Relaxed structures from a DFT study of a Si vacancy near the interface of HfO2/SiO2 on Si(001)

They can include metastable forms and reference structures, such as a clean host or a free molecule. Learned potentials proposed many of the starting structures, and made any amorphous part.

A periodic cell (H4Hf33O130Si121, charge +1, net moment 1 μB), relaxed in r2SCAN:
288
Lattice="10.8885 0 0 0 10.8885 0 1.0762 -0.3654 37.9438" pbc="T T T"
O 2.842 2.727 0.147
O 8.304 8.108 0.199
Si 9.454 9.258 0.237
Si 4.028 3.845 0.263
Si 1.996 7.036 0.347
Si 1.579 1.726 0.395
Si 4.091 9.383 0.395
Si 7.504 1.787 0.539
Si 7.189 6.96 0.47
Si 9.17 3.572 0.581
Si 0.231 8.133 1.516
Si 2.811 0.044 1.592
Si 5.664 2.764 1.628
Si 8.475 0.011 1.691
Si 3.021 5.454 1.698
Si 5.619 8.185 1.718
Si 0.085 2.757 1.833
Si 8.291 5.372 1.779
Si 4.256 1.368 2.953
Si 1.546 4.152 3.045
Si 9.769 6.785 2.971
Si 1.513 9.521 2.974
Si 7.018 9.565 3.019
Si 6.906 4.086 3.139
Si 4.327 6.798 3.108
Si 9.766 1.289 3.174
Si 8.385 8.156 4.341
Si 5.609 0.014 4.36
Si 2.908 2.729 4.35
Si 8.329 2.694 4.425
Si 0.197 5.483 4.415
Si 2.893 8.181 4.364
Si 5.626 5.455 4.513
Si 0.239 10.828 4.469
Si 4.262 9.535 5.744
Si 6.954 1.347 5.766
Si 1.587 1.364 5.766
Si 4.224 4.071 5.78
Si 9.712 4.088 5.75
Si 1.544 6.841 5.761
Si 7.042 6.824 5.78
Si 9.712 9.489 5.768
Si 2.925 0.009 7.143
Si 8.34 -0.024 7.095
Si 5.602 2.713 7.118
Si 11.073 2.721 7.103
Si 8.378 5.445 7.149
Si 2.881 5.466 7.112
Si 5.635 8.17 7.108
Si 11.075 8.165 7.142
Si 9.693 1.35 8.448
Si 4.279 1.369 8.515
Si 1.532 4.1 8.468
Si 6.972 4.069 8.464
Si 4.26 6.804 8.471
Si 9.73 6.816 8.525
Si 1.54 9.53 8.495
Si 6.989 9.524 8.481
Si 5.653 -0.005 9.846
Si 11.028 -0.008 9.827
Si 8.296 2.67 9.813
Si 2.905 2.769 9.826
Si 5.606 5.416 9.819
Si 2.921 8.175 9.846
Si 11.113 5.481 9.87
Si 8.371 8.196 9.874
Si 1.519 1.384 11.103
Si 9.685 4.027 11.119
Si 4.276 4.096 11.247
Si 6.898 6.823 11.183
Si 4.31 9.526 11.198
Si 6.997 1.308 11.267
Si 1.597 6.826 11.261
Si 9.677 9.578 11.29
Si 8.576 5.694 12.277
Si 2.93 0.077 12.411
Si 5.579 2.636 12.539
Si 11.026 2.687 12.469
Si 3.007 5.514 12.647
Si 5.636 8.178 12.639
Si 11.1 8.22 12.568
Si 8.289 -0.021 12.759
Si 1.513 4.079 13.722
Si 1.611 9.644 13.781
Si 4.252 1.304 13.942
Si 9.702 6.878 13.937
Si 9.589 1.537 13.973
Si 4.425 6.792 14.123
Si 6.946 9.427 14.188
O 7.294 4.447 14.874
Si 2.602 2.538 15.063
Si 10.935 5.26 15.071
Si 0.438 0.295 15.172
Si 8.5 3.329 15.237
Si 3.245 8.727 15.252
Si 5.051 10.383 15.26
Si 6.39 5.794 15.353
Si 8.026 7.64 15.462
O 1.516 1.442 15.61
O 9.8 4.219 15.683
H 0.813 5.941 16.137
O 3.093 3.356 16.371
O 7.994 2.432 16.482
O 11.096 10.311 16.538
H 5.346 -0.064 16.653
O 2.386 8.67 16.678
O 5.627 5.488 16.758
O 8.684 7.873 16.971
Si 1.182 9.421 17.515
Si 2.647 3.46 17.931
O 1.113 4.032 18.041
O 10.047 5.898 18.026
Si 7.874 2.727 18.08
O 6.474 3.52 18.237
Si 5.431 4.742 18.185
Si 9.694 7.467 18.207
O 11.074 8.317 18.151
O 9.288 3.434 18.491
O 3.872 4.388 18.497
O 2.745 1.994 18.591
O 1.9 10.352 18.624
Si 10.545 4.484 18.671
O 7.582 1.375 18.874
O 5.967 5.709 19.358
Si 2.083 0.831 19.501
O 8.964 7.723 19.652
O 0.591 1.367 19.879
O 6.73 10.029 19.968
Si 7.596 0.503 20.233
O 10.775 4.716 20.236
O 9.191 0.241 20.457
O 2.95 0.584 20.832
Si 6.431 5.213 20.843
Si 10.437 1.054 21.057
O 7.873 4.534 21.052
Si 9.213 7.995 21.246
Hf 6.04 8.791 21.326
O 5.319 4.164 21.423
O 7.104 1.209 21.593
O 6.438 6.667 21.576
O 10.406 8.945 21.561
O 3.284 5.752 21.657
O 10.059 2.423 21.911
Hf 9.747 4.472 21.85
O 4.186 8.219 21.863
O 2.885 3.139 22.141
O 9.345 6.583 22.093
O 1.588 7.695 22.134
O 7.896 8.592 22.091
Si 3.921 4.361 22.186
O 11.114 0.288 22.315
Si 3.05 7.181 22.363
O 5.422 10.278 22.558
Hf 3.169 1.032 22.759
O 11.326 4.823 23.147
Hf 0.73 9.229 23.107
O 2.621 9.953 23.264
Hf 7.618 6.653 23.38
Hf 6.611 0.857 23.502
O 4.925 1.948 23.554
O 1.628 1.819 23.728
O 3.873 4.589 23.843
O 6.504 5.008 23.819
Hf 10.47 1.538 23.956
O 8.439 1.981 23.988
O 8.894 4.87 23.958
O 3.381 7.205 24.037
O 5.91 7.626 24.064
Hf 4.469 9.204 24.127
Hf 1.877 3.83 24.174
O 11.506 7.825 24.647
Hf 10.466 6.035 24.746
O 10.665 10.596 24.715
O 8.784 7.47 24.808
O 6.255 10.161 24.867
O 3.742 0.33 25.045
Hf 7.529 3.602 25.013
Hf 5.066 5.919 24.983
O 11.026 3.073 25.249
O 6.605 1.676 25.519
O 1.414 5.477 25.47
Hf 4.565 2.195 25.698
O 2.743 3.01 25.895
O 5.611 4.007 25.927
Hf 2.189 7.319 26.008
O 3.743 8.776 26.024
O 6.737 6.266 26.313
O 3.791 6.025 26.505
O 8.631 9.771 26.518
O 9.824 5.99 26.617
Hf 6.849 -0.244 26.738
O 1.478 0.776 26.835
Hf 8.326 7.59 26.797
Hf 10.55 10.421 26.777
O 8.02 3.753 26.904
O 1.305 9.118 26.86
Hf 3.044 10.477 26.899
O 9.945 1.452 27.016
Hf 0.961 2.715 27.153
O 4.711 0.9 27.337
O 6.518 8.821 27.545
Hf 6.533 4.915 27.889
O 9.994 7.942 28.025
O 1.973 6.905 28.065
O 7.282 1.132 28.174
O 10.41 3.905 28.201
O 2.26 3.79 28.313
Hf 8.897 2.487 28.369
O 4.924 3.678 28.456
Hf 3.405 5.468 28.49
O 8.046 6.168 28.548
Hf 9.978 5.845 28.752
O 5.247 6.393 28.839
O 2.792 9.722 28.858
O 10.643 10.333 28.859
Hf 0.857 8.508 28.969
Hf 5.613 1.879 29.19
O 0.94 1.863 29.337
O 7.317 3.462 29.395
Hf 5.779 8.335 29.376
O 5.424 10.489 29.649
O 3.743 1.508 29.887
O 11.094 6.931 30.11
Hf 2.369 2.967 30.192
O 9.291 1.872 30.266
O 2.918 5.112 30.374
O 7.394 8.204 30.355
Hf 3.622 10.366 30.512
Hf 10.913 0.485 30.573
O 9.55 4.66 30.735
O 4.421 8.474 30.884
O 0.935 9.359 30.876
O 5.865 2.493 31.23
Hf 7.94 3.237 31.384
O 1.956 0.857 31.594
O 1.067 3.686 31.648
Si 7.721 8.399 31.925
Si 10.589 4.501 31.953
O 3.514 3.377 32.06
O 7.08 4.918 32.066
Hf 11.173 7.863 32.123
O 2.404 7.21 32.25
O 9.181 7.836 32.19
O 9.894 0.083 32.267
O 7.471 9.946 32.302
Hf 2.526 5.182 32.447
Si 4.841 2.592 32.499
O 7.823 1.703 32.625
O 11.245 5.812 32.619
O 6.511 7.582 32.743
O 3.216 9.834 32.693
Si 8.42 0.239 32.908
O 4.266 1.113 32.881
O 4.729 5.939 32.933
Hf 4.064 7.951 32.944
Si 2.752 0.471 32.983
O 9.768 3.588 33.058
Si 6.38 5.931 33.076
O 5.444 3.309 33.839
O 11.2 8.711 33.922
O 1.925 0.773 34.303
O 2.439 5.19 34.413
O 8.271 0.057 34.535
O 7.184 5.826 34.496
Si 9.982 3.433 34.715
O 3.421 7.611 34.809
O 11.506 2.879 35.068
O 9.256 7.456 35.239
O 3.486 2.527 35.331
O 8.789 2.505 35.254
O 9.636 4.904 35.278
Si 10.755 8.127 35.346
Si 1.952 1.95 35.425
Si 5.112 2.786 35.359
Si 2.443 6.447 35.423
Si 7.812 1.233 35.537
O 6.198 1.561 35.514
Si 8.482 6.049 35.455
O 11.827 6.979 35.732
O 5.433 3.79 36.611
O 10.793 9.213 36.593
O 1.85 1.261 36.895
O 2.867 5.873 36.893
O 8.149 0.768 37.044
O 7.856 5.982 36.959
H 5.82 9.593 37.133
H 10.743 3.643 37.206
O 4.082 7.884 37.873

A periodic cell (H4Hf33O130Si121, charge +1, net moment 1 μB), relaxed in r2SCAN:
288
Lattice="10.8885 0 0 0 10.8885 0 1.0762 -0.3654 37.9438" pbc="T T T"
O 2.839 2.714 0.141
O 8.297 8.104 0.192
Si 9.447 9.252 0.236
Si 4.021 3.837 0.262
Si 1.987 7.025 0.344
Si 1.574 1.717 0.387
Si 4.087 9.371 0.39
Si 7.497 1.78 0.536
Si 7.183 6.954 0.463
Si 9.165 3.56 0.575
Si 0.223 8.123 1.513
Si 2.805 0.032 1.584
Si 5.657 2.756 1.627
Si 8.464 0.001 1.687
Si 3.009 5.441 1.695
Si 5.612 8.171 1.714
Si 0.079 2.741 1.827
Si 8.288 5.365 1.765
Si 4.249 1.354 2.947
Si 1.536 4.135 3.042
Si 9.762 6.771 2.967
Si 1.508 9.508 2.967
Si 7.012 9.55 3.016
Si 6.909 4.084 3.128
Si 4.32 6.782 3.101
Si 9.759 1.274 3.169
Si 2.9 2.711 4.346
Si 8.379 8.142 4.339
Si 5.6 -0.003 4.353
Si 8.321 2.684 4.412
Si 0.184 5.462 4.413
Si 2.884 8.164 4.356
Si 5.622 5.442 4.505
Si 0.23 10.809 4.463
Si 6.951 1.336 5.747
Si 4.255 9.513 5.736
Si 1.578 1.343 5.76
Si 4.226 4.051 5.767
Si 9.701 4.065 5.753
Si 1.538 6.818 5.75
Si 7.035 6.811 5.778
Si 9.71 9.469 5.767
Si 2.909 -0.024 7.133
Si 8.333 -0.026 7.075
Si 5.597 2.689 7.107
Si 11.067 2.694 7.103
Si 2.886 5.445 7.093
Si 8.36 5.424 7.148
Si 11.062 8.124 7.138
Si 5.628 8.16 7.112
Si 1.533 4.093 8.445
Si 4.272 1.335 8.498
Si 9.684 1.324 8.453
Si 6.947 4.047 8.463
Si 4.254 6.781 8.467
Si 9.716 6.781 8.524
Si 1.534 9.486 8.486
Si 7.006 9.521 8.464
Si 11.006 -0.076 9.814
Si 5.628 -0.046 9.839
Si 2.878 2.716 9.791
Si 8.306 2.685 9.807
Si 5.591 5.401 9.832
Si 11.094 5.421 9.857
Si 2.917 8.141 9.852
Si 8.335 8.16 9.854
Si 1.506 1.32 11.066
Si 9.68 4.038 11.134
Si 7.027 1.281 11.239
Si 4.202 4.094 11.245
Si 1.57 6.786 11.233
Si 6.927 6.793 11.163
Si 4.324 9.47 11.226
Si 9.667 9.498 11.283
Si 2.922 0.037 12.393
Si 5.358 2.413 12.38
Si 10.983 2.581 12.412
Si 8.451 5.573 12.378
Si 11.103 8.151 12.585
Si 8.285 -0.073 12.724
Si 2.88 5.451 12.679
Si 5.653 8.094 12.654
Si 1.345 4.002 13.733
Si 1.616 9.596 13.786
Si 9.708 6.802 13.925
Si 4.19 1.275 14.021
Si 9.575 1.452 13.959
Si 4.364 6.701 14.093
Si 6.962 9.426 14.165
O 7.068 4.204 14.877
Si 10.467 4.888 15.001
Si 2.502 2.551 15.104
Si 8.519 3.364 15.127
Si 0.434 0.224 15.194
Si 3.259 8.653 15.234
Si 6.109 5.492 15.348
Si 5.051 10.319 15.256
Si 8.249 7.825 15.48
O 1.471 1.407 15.645
O 7.129 6.677 15.761
H 11.116 5.225 16.274
O 2.985 3.379 16.407
O 8.266 2.53 16.504
O 11.151 10.232 16.566
H 5.318 -0.117 16.651
O 5.29 5.166 16.699
O 2.438 8.605 16.678
O 8.912 8.092 16.959
Si 1.263 9.367 17.542
Si 2.606 3.417 17.989
Si 7.975 2.751 18.088
O 10.024 5.949 18.085
O 6.528 3.462 18.2
O 1.118 4.061 18.169
Si 5.383 4.597 18.206
Si 9.768 7.54 18.247
O 11.207 8.278 18.262
O 2.684 1.914 18.543
O 9.331 3.499 18.599
O 3.865 4.215 18.645
O 1.993 10.287 18.643
O 7.701 1.369 18.843
Si 10.564 4.568 18.769
O 5.959 5.64 19.297
Si 2.08 0.775 19.508
O 8.977 7.812 19.655
O 0.568 1.272 19.857
O 6.707 10.072 19.952
Si 7.594 0.531 20.226
O 10.798 4.841 20.321
O 9.164 0.22 20.54
O 2.949 0.597 20.846
Si 6.42 5.226 20.813
Si 10.435 1.041 21.07
O 7.861 4.552 21.053
Si 9.201 8.032 21.258
Hf 6.024 8.822 21.303
O 5.311 4.19 21.423
O 6.425 6.693 21.518
O 7.061 1.267 21.556
O 10.391 8.972 21.609
O 3.276 5.778 21.655
O 10.078 2.438 21.888
Hf 9.721 4.483 21.88
O 4.178 8.246 21.867
O 2.873 3.161 22.14
O 9.319 6.61 22.087
O 1.58 7.72 22.144
O 7.87 8.622 22.086
Si 3.91 4.384 22.181
O 11.136 0.311 22.334
Si 3.042 7.205 22.365
O 5.418 10.305 22.547
Hf 3.159 1.058 22.769
Hf 0.731 9.251 23.13
O 11.313 4.843 23.165
O 2.623 9.975 23.274
Hf 7.601 6.679 23.36
Hf 6.603 0.89 23.476
O 4.916 1.974 23.55
O 1.625 1.849 23.743
O 3.864 4.613 23.84
O 6.495 5.034 23.811
Hf 10.47 1.562 23.961
O 8.436 2.011 23.962
O 8.883 4.892 23.951
O 3.375 7.226 24.039
O 5.9 7.646 24.051
Hf 4.468 9.228 24.12
Hf 1.872 3.859 24.182
Hf 10.456 6.057 24.749
O 11.495 7.846 24.662
O 10.659 10.621 24.723
O 8.766 7.482 24.8
O 6.252 10.19 24.851
O 3.738 0.358 25.045
Hf 7.52 3.625 25.007
Hf 5.058 5.942 24.978
O 11.018 3.094 25.257
O 6.604 1.701 25.503
O 1.405 5.5 25.48
Hf 4.561 2.216 25.698
O 2.741 3.034 25.9
O 5.606 4.03 25.919
Hf 2.187 7.34 26.011
O 3.742 8.8 26.02
O 6.725 6.289 26.312
O 3.786 6.044 26.504
O 8.626 9.786 26.512
O 9.808 6.007 26.616
Hf 6.846 -0.223 26.724
O 1.474 0.794 26.837
Hf 8.317 7.607 26.791
Hf 10.544 10.437 26.782
O 8.013 3.772 26.898
O 1.304 9.138 26.863
Hf 3.041 10.497 26.899
O 9.939 1.468 27.017
Hf 0.955 2.732 27.156
O 4.712 0.917 27.334
O 6.51 8.845 27.538
Hf 6.526 4.934 27.884
O 9.991 7.959 28.02
O 1.974 6.927 28.068
O 7.277 1.151 28.163
O 10.402 3.924 28.2
O 2.252 3.809 28.315
Hf 8.89 2.505 28.366
O 4.918 3.693 28.447
Hf 3.401 5.485 28.489
O 8.037 6.188 28.547
Hf 9.968 5.863 28.751
O 5.242 6.411 28.838
O 2.789 9.741 28.858
O 10.637 10.349 28.861
Hf 0.853 8.524 28.969
Hf 5.609 1.894 29.185
O 0.932 1.88 29.335
O 7.309 3.477 29.391
Hf 5.774 8.354 29.37
O 5.422 10.508 29.649
O 3.737 1.525 29.88
O 11.087 6.945 30.107
Hf 2.364 2.982 30.19
O 9.283 1.888 30.262
O 7.388 8.219 30.349
O 2.919 5.126 30.373
Hf 3.621 10.383 30.511
Hf 10.907 0.501 30.573
O 9.541 4.675 30.734
O 4.418 8.49 30.88
O 0.927 9.373 30.876
O 5.858 2.508 31.226
Hf 7.933 3.25 31.38
O 1.951 0.871 31.59
O 1.06 3.702 31.643
Si 7.714 8.412 31.92
Si 10.581 4.515 31.951
O 3.506 3.389 32.06
O 7.072 4.931 32.059
Hf 11.166 7.877 32.122
O 2.397 7.224 32.246
O 9.174 7.85 32.187
O 9.887 0.098 32.264
O 7.463 9.96 32.295
Hf 2.519 5.195 32.442
Si 4.835 2.604 32.496
O 7.814 1.715 32.622
O 11.237 5.826 32.617
O 6.505 7.595 32.738
O 3.209 9.845 32.69
Si 8.412 0.251 32.903
O 4.261 1.123 32.874
O 4.723 5.951 32.928
Hf 4.057 7.963 32.941
Si 2.746 0.482 32.978
O 9.762 3.599 33.054
Si 6.373 5.944 33.07
O 5.437 3.318 33.837
O 11.193 8.722 33.921
O 1.917 0.782 34.297
O 2.433 5.196 34.408
O 8.263 0.064 34.529
O 7.178 5.836 34.488
Si 9.975 3.439 34.711
O 3.416 7.617 34.806
O 11.499 2.886 35.063
O 9.251 7.462 35.235
O 3.479 2.533 35.327
O 8.783 2.51 35.252
O 9.63 4.911 35.275
Si 10.749 8.133 35.343
Si 1.945 1.957 35.421
Si 5.105 2.791 35.356
Si 8.475 6.056 35.449
Si 2.438 6.452 35.419
Si 7.805 1.239 35.533
O 6.191 1.566 35.509
O 11.822 6.984 35.727
O 5.426 3.791 36.612
O 10.788 9.215 36.594
O 1.843 1.261 36.888
O 2.858 5.869 36.886
O 8.14 0.769 37.038
O 7.845 5.984 36.951
H 5.816 9.578 37.128
H 10.74 3.623 37.197
O 4.077 7.871 37.873

A periodic cell (H4Hf33O130Si121), relaxed in r2SCAN:
288
Lattice="10.8885 0 0 0 10.8885 0 1.0762 -0.3654 37.9438" pbc="T T T"
O 2.824 2.719 0.116
O 8.282 8.102 0.167
Si 9.433 9.251 0.239
Si 4.007 3.839 0.264
Si 1.565 1.718 0.388
Si 1.972 7.026 0.352
Si 4.068 9.369 0.383
Si 7.484 1.776 0.539
Si 7.169 6.956 0.463
Si 9.149 3.556 0.571
Si 0.206 8.121 1.512
Si 2.791 0.032 1.577
Si 5.642 2.755 1.619
Si 8.45 -0.002 1.689
Si 2.995 5.442 1.697
Si 5.595 8.174 1.707
Si 0.065 2.743 1.821
Si 8.269 5.361 1.757
Si 4.234 1.357 2.937
Si 1.519 4.136 3.039
Si 9.74 6.767 2.957
Si 1.49 9.51 2.961
Si 6.993 9.55 3.012
Si 6.888 4.081 3.122
Si 4.307 6.785 3.099
Si 9.745 1.277 3.165
Si 5.583 0.003 4.344
Si 2.887 2.712 4.336
Si 8.357 8.133 4.329
Si 2.867 8.167 4.349
Si 8.302 2.684 4.408
Si 0.159 5.463 4.402
Si 5.605 5.439 4.5
Si 0.214 10.811 4.457
Si 1.567 1.345 5.749
Si 6.931 1.336 5.744
Si 9.68 4.069 5.746
Si 1.509 6.823 5.735
Si 4.234 9.525 5.724
Si 9.687 9.464 5.747
Si 4.202 4.056 5.762
Si 7.012 6.807 5.774
Si 2.896 -0.013 7.132
Si 8.309 -0.047 7.062
Si 5.577 2.696 7.1
Si 11.054 2.695 7.082
Si 2.842 5.445 7.078
Si 8.343 5.426 7.147
Si 11.043 8.136 7.125
Si 5.602 8.165 7.089
Si 9.684 1.301 8.408
Si 1.501 4.088 8.443
Si 4.198 6.806 8.426
Si 4.254 1.348 8.496
Si 6.93 4.048 8.459
Si 9.704 6.796 8.515
Si 1.51 9.498 8.479
Si 6.969 9.51 8.458
Si 10.997 -0.063 9.819
Si 5.623 -0.033 9.828
Si 8.308 2.63 9.754
Si 2.865 2.743 9.796
Si 5.527 5.433 9.767
Si 11.073 5.434 9.853
Si 2.876 8.153 9.851
Si 8.319 8.169 9.851
Si 1.5 1.339 11.07
Si 9.649 4.016 11.07
Si 6.876 6.796 11.108
Si 7 1.281 11.203
Si 4.193 4.111 11.199
Si 4.285 9.504 11.194
Si 1.536 6.793 11.254
Si 9.639 9.52 11.285
Si 8.059 5.204 12.318
Si 2.953 0.103 12.412
Si 10.985 2.639 12.398
Si 5.787 2.876 12.41
Si 5.624 8.125 12.599
Si 10.966 8.078 12.595
Si 8.277 -0.032 12.739
Si 2.926 5.491 12.672
O 6.935 4.042 12.825
Si 1.397 4.032 13.724
Si 1.564 9.59 13.736
Si 9.43 6.598 13.838
Si 4.364 1.447 13.882
Si 9.594 1.528 13.965
Si 4.412 6.77 14.118
Si 6.928 9.407 14.145
Si 2.615 2.554 15.028
Si 10.582 4.959 15.031
Si 0.463 0.281 15.139
Si 3.241 8.744 15.207
Si 5.043 10.429 15.183
Si 8.684 3.444 15.302
O 7.365 4.484 15.334
Si 6.385 5.836 15.47
Si 8.01 7.629 15.451
O 1.606 1.377 15.562
H 11.243 5.59 16.19
O 3.06 3.379 16.364
O 11.121 10.34 16.542
H 5.344 -0.069 16.594
O 8.402 2.469 16.587
O 2.413 8.701 16.664
O 5.519 5.625 16.842
O 8.723 7.867 16.956
Si 1.206 9.437 17.498
Si 2.692 3.445 17.936
Si 8.018 2.799 18.125
O 6.621 3.614 18.116
O 10.079 5.925 18.125
O 1.19 4.072 18.151
Si 5.48 4.751 18.194
Si 9.714 7.5 18.205
O 11.098 8.338 18.152
O 3.957 4.289 18.538
O 2.761 1.961 18.562
O 9.389 3.494 18.686
O 1.911 10.334 18.653
Si 10.644 4.553 18.788
O 7.614 1.473 18.927
O 5.99 5.682 19.409
Si 2.102 0.823 19.495
O 8.975 7.781 19.656
O 0.62 1.382 19.89
O 6.749 10.089 19.983
Si 7.619 0.56 20.253
O 10.888 4.824 20.347
O 9.209 0.274 20.49
O 2.969 0.607 20.84
Si 6.447 5.22 20.892
Si 10.469 1.081 21.068
O 7.892 4.551 21.115
Si 9.225 8.024 21.248
Hf 6.06 8.822 21.314
O 5.341 4.167 21.48
O 7.123 1.252 21.62
O 6.445 6.687 21.602
O 10.414 8.972 21.59
O 3.314 5.775 21.675
O 10.096 2.451 21.929
Hf 9.773 4.502 21.881
O 4.213 8.247 21.897
O 9.354 6.617 22.106
O 1.611 7.721 22.145
O 7.903 8.62 22.095
O 2.886 3.165 22.163
Si 3.932 4.379 22.211
O 11.15 0.315 22.327
Si 3.071 7.204 22.378
O 5.453 10.295 22.565
Hf 3.173 1.056 22.762
Hf 0.749 9.251 23.119
O 11.344 4.856 23.19
O 2.641 9.978 23.277
Hf 7.634 6.68 23.392
Hf 6.625 0.881 23.513
O 4.931 1.963 23.565
O 1.645 1.841 23.755
O 6.522 5.032 23.839
O 3.883 4.607 23.869
Hf 10.488 1.558 23.965
O 8.458 2.007 24.004
O 8.912 4.9 23.98
O 3.396 7.222 24.053
O 5.927 7.645 24.096
Hf 4.49 9.222 24.13
Hf 1.889 3.851 24.201
O 11.526 7.846 24.661
O 10.673 10.612 24.723
Hf 10.481 6.062 24.77
O 8.798 7.496 24.828
O 6.269 10.183 24.878
Hf 7.547 3.626 25.026
Hf 5.082 5.94 24.999
O 3.756 0.35 25.063
O 11.037 3.089 25.268
O 6.618 1.698 25.53
O 1.425 5.498 25.506
Hf 4.577 2.213 25.706
O 2.757 3.028 25.919
O 5.627 4.026 25.942
Hf 2.208 7.34 26.021
O 3.759 8.798 26.034
O 6.749 6.283 26.333
O 3.807 6.045 26.521
O 8.639 9.789 26.534
O 9.828 6.007 26.636
Hf 6.857 -0.225 26.748
O 1.486 0.79 26.842
Hf 8.333 7.608 26.813
Hf 10.56 10.436 26.785
O 8.033 3.772 26.918
O 1.316 9.134 26.872
Hf 3.056 10.496 26.907
O 9.952 1.466 27.027
Hf 0.969 2.728 27.168
O 4.726 0.917 27.348
O 6.521 8.839 27.553
Hf 6.542 4.93 27.902
O 10.002 7.959 28.039
O 1.995 6.93 28.081
O 7.292 1.148 28.185
O 10.418 3.92 28.213
O 2.263 3.809 28.325
Hf 8.906 2.501 28.38
O 4.929 3.695 28.465
Hf 3.415 5.482 28.501
O 8.052 6.184 28.565
Hf 9.982 5.858 28.767
O 5.256 6.407 28.853
O 2.799 9.743 28.87
O 10.651 10.349 28.866
Hf 0.866 8.522 28.98
Hf 5.619 1.895 29.197
O 0.944 1.876 29.338
O 7.322 3.473 29.403
Hf 5.779 8.35 29.382
O 5.434 10.507 29.66
O 3.746 1.524 29.887
O 11.106 6.939 30.115
Hf 2.372 2.98 30.199
O 9.3 1.889 30.275
O 2.927 5.123 30.383
O 7.395 8.214 30.354
Hf 3.633 10.384 30.522
Hf 10.917 0.497 30.581
O 9.549 4.677 30.736
O 4.422 8.489 30.888
O 0.929 9.37 30.885
O 5.863 2.509 31.233
Hf 7.942 3.249 31.393
O 1.958 0.867 31.591
O 1.063 3.697 31.648
Si 7.719 8.404 31.925
Si 10.585 4.512 31.956
O 3.508 3.383 32.066
O 7.072 4.931 32.054
Hf 11.172 7.873 32.133
O 9.179 7.838 32.186
O 9.89 0.092 32.266
O 2.4 7.22 32.251
O 7.47 9.951 32.296
Si 4.838 2.601 32.503
Hf 2.523 5.191 32.453
O 7.815 1.705 32.617
O 11.241 5.82 32.624
O 6.506 7.59 32.739
O 3.211 9.841 32.696
Si 8.415 0.244 32.907
O 4.266 1.115 32.868
O 4.723 5.948 32.927
Si 2.749 0.479 32.983
Hf 4.058 7.959 32.953
O 9.756 3.596 33.051
Si 6.373 5.939 33.071
O 5.44 3.317 33.839
O 11.188 8.727 33.922
O 1.913 0.778 34.294
O 2.438 5.193 34.412
O 8.26 0.059 34.529
O 7.177 5.828 34.484
Si 9.97 3.436 34.714
O 3.413 7.611 34.809
O 11.496 2.884 35.048
O 8.774 2.506 35.239
O 9.245 7.459 35.221
O 3.474 2.53 35.309
O 9.626 4.909 35.268
Si 10.741 8.134 35.346
Si 1.941 1.955 35.422
Si 5.101 2.79 35.361
Si 2.433 6.448 35.428
Si 7.799 1.234 35.537
O 6.185 1.561 35.502
Si 8.471 6.054 35.452
O 11.814 6.98 35.71
O 5.419 3.793 36.607
O 10.781 9.213 36.59
O 1.835 1.259 36.881
O 2.843 5.865 36.89
O 7.834 5.984 36.944
O 8.137 0.762 37.034
H 5.792 9.572 37.114
H 10.713 3.609 37.185
O 4.058 7.869 37.858
